First-principles data

The band of the O-H stretch of hydrogen-bonded OH bonded to two Hf (one mode per cell) at the reacting site before the step O-H* + O-Hf(OH)3* → (O)2Hf(OH)2* + H2O (earlier: HfCl4 binds at O-H and loses Cl as HCl, then H2O replaces the grafted group's Cl with OH, releasing HCl (three times)) on hydroxylated monoclinic HfO2(-111) with terminal and bridging OH densities of 2.3 and 2.3 nm⁻² respectively (1.3 nm² cell) was studied in r2SCAN+rVV10 (remark: not checked against measurements), where its IR band intensity per simulation cell (electric field along the surface normal) equals 31 km/mol.
Within DFT-PBEsol, the band of the Hf-O stretch of OH bonded to Al and Hf (mixed with the Al-O stretch of OH bonded to Al and Hf; one mode per cell) at the reacting site after the step Hf-O-H* + AlMe3 → Hf-O-AlMe2* + CH4 (earlier: HfCl4 binds at O-H and loses Cl as HCl, then H2O replaces the grafted group's Cl with OH, releasing HCl (three times)) on α-cristobalite SiO2(101) slab bearing 4.9 single silanols (≡Si-OH) per square nanometer of surface (1.6 nm² cell) (remark: not checked against measurements; the product may have lower forms; rough, from few k-points) is found to have an IIR per cell (in-plane, x + y) of 130 km/mol.
The band of the O-H stretch of OH bonded to Ga (the higher in wavenumber of 2 such; one mode per cell) at the reacting site after the step O-GaMe2* + H2O → O-GaMe(OH)* + CH4 (earlier: GaMe3 binds at O-H and loses Me as CH4) on amorphous InGaZnO4 slab bearing 6.9 OH per square nanometer of surface (1.2 nm² cell) was studied in DFT-PBEsol (remark: not checked against measurements; one small patch, and a learned potential made the glass; the product may have lower forms), where its IR band intensity per simulation cell (electric field along the surface normal) equals 0.9 km/mol.
The band of the N-H stretch of NH bonded to two Si (one mode per cell) at the reacting site after the step N-H* + HfCl4 → N-HfCl3* + HCl on β-Si3N4(0001) with 6.0 NH2 and 6.0 NH per nm² (1.5 nm² cell) was studied in rev-vdW-DF2 (remark: not checked against measurements; the product may have lower forms), where its IR band intensity per simulation cell (electric field along the surface normal) equals 2.1 km/mol.
The band of the bend of CH bonded to two C and Ru (mixed with the C-C stretch of CH bonded to two C and Ru; the 4th highest in wavenumber of 7 such; one mode per cell) at the reacting site after the step C5H5* → C5H4* + H* (earlier: Cp is adsorbed alone) on bare Ru(0001) surface (1.0 nm² cell) was studied in DFT-PBEsol (remark: not checked against measurements; the product may have lower forms), where its IR band intensity per simulation cell (electric field along the surface normal) equals 0.0 km/mol.
The band of the O-H stretch of weakly hydrogen-bonded OH bonded to Al (one mode per cell) at the reacting site after the step O-H* + HfCl4 → O-HfCl3* + HCl on AlN(10-10) with all Al on-top sites singly occupied by OH and all N on-top sites by H (0.9 nm² cell) was studied in r2SCAN+rVV10 (remark: not checked against measurements; the product may have lower forms), where its IR band intensity per simulation cell (electric field along the surface normal) equals 9.9 km/mol.
The band of the rock of SiH2 bonded to Cl and Ge (one mode per cell) at the reacting site after the step SiH3Cl(g) → SiH2Cl* + H* (at neighbouring atoms of two dimers in one row (bare Si and bare Ge)) on clean (2 × 1) Si(001) surface (2.4 nm² cell) was studied in DFT-PBEsol (remark: not checked against measurements; the product may have lower forms), where its IR band intensity per simulation cell (electric field along the surface normal) equals 0.0 km/mol.
Within r2SCAN+rVV10, the band of the bend of CH bonded to two C and Ru (mixed with the C-C stretch of CH bonded to two C and Ru; the 4th highest in wavenumber of 7 such; 2 modes per cell) at the reacting site after the step Ru(chd)(CO)3 → Ru(chd)(CO)2* + CO (chd = 1,3-cyclohexadiene) on hydroxylated alpha-Al2O3 (0001) carrying 15.3 × 10¹⁴ bridging OH/cm² (1.4 nm² cell) (remark: not checked against measurements; the product may have lower forms) is found to have an IR band intensity per simulation cell (electric field along the surface normal) of 6.9 km/mol.
Within rev-vdW-DF2, the band of the bend of CH bonded to two C and Ru (mixed with the C-C stretch of CH bonded to two C and Ru; the 3rd highest in wavenumber of 6 such; 2 modes per cell) at the reacting site after the step RuCp2 → Ru(C5H5)* + C5H5* on bare Cu(111) surface (0.9 nm² cell) (remark: not checked against measurements; the product may have lower forms) is found to have an IR band intensity per simulation cell (electric field along the surface normal) of 0.2 km/mol.
The band of the symmetric Mo-N stretch of N bonded to C and three Mo (mixed with the motion of the slab's own bonds; one mode per cell) at the reacting site after the step NMe2* → NMe* + CH3* (earlier: NMe2 is adsorbed alone) on bare Mo(110) surface (1.1 nm² cell) was studied in rev-vdW-DF2 (remark: not checked against measurements; the product may have lower forms), where its IR band intensity per simulation cell (electric field along the surface normal) equals 0.1 km/mol.
Within rev-vdW-DF2, the band of the Mo-O stretch of O bonded to Mo (one mode per cell) at the reacting site after the step O-H* + MoO2Cl2 → O-MoO2Cl* + HCl on hydroxylated h-La2O3(0001) (10.0 OH nm⁻²) (1.2 nm² cell) (remark: not checked against measurements; one of several forms of this termination; the product may have lower forms) is found to have an IR band intensity per simulation cell (electric field along the surface normal) of 35 km/mol.